Q: What does rev-vdW-DF2 give for a sheet of GeSb2Te4 in R3m (1-layer slab) (remark: doubtful)?
A: The ionization potential is 5.3 eV.

Q: What does PBEsol give for a selenium-on-chlorine substitution in a sheet of aluminum chloride (AlCl3) (biaxial strain ε∥ = +1%, Se doping level 16.7%) (remark: doubtful)?
A: The ionization potential is 6.8 eV.

Task: estimate the r²SCAN result for a (10-10) slab of β-CuCl (9.9 Å slab) (remark: doubtful: the cells may differ in a second way, such as a distortion that only some of them made, so their differences needn't come from the stated change).
Answer: ionization potential 5.6 eV

Task: estimate the rev-vdW-DF2 result for a sheet of MoSeTe in P-3m1 (2 layers).
Answer: ionization potential 5.7 eV

Q: What does HSE06@PBE give for a (1 0 0) slab of magnesium zinc oxide (Mg5Zn2O7) in C2/m (9.4 Å slab)?
A: The ionization potential is 6.1 eV.

Task: estimate the PBEsol result for a (1 0 1) slab of Ca4SiGe in P4/mmm (8.2 Å slab).
Answer: ionization potential 2.9 eV

Task: estimate the PBEsol+D3 result for a sheet of GeS2 in P4_2/nmc (2 ML).
Answer: ionization potential 5.6 eV

Task: estimate the PBEsol result for a (11-20) slab of mercury zinc sulfide (HgZn4S5) in R3m (7.7 Å slab).
Answer: ionization potential 6.0 eV

Task: estimate the PBE+D4 result for a sheet of thallium oxide (Tl2O) in R-3m (2 ML).
Answer: ionization potential 4.7 eV

Q: What does HSE06@PBE give for a (11-20) slab of CaHfO2F2 in R3m (3.7 Å slab)?
A: The ionization potential is 7.4 eV.

Task: estimate the HSE06@PBE result for a (10-10) slab of wurtzite GaP (13.3 Å slab).
Answer: ionization potential 5.6 eV
Experimentally, GaP (F-43m) has an ionisation energy of 6.01 eV.

Q: What does HSE06@PBE give for a sheet of InS in P63/mmc (3 layers)?
A: The ionization potential is 6.4 eV.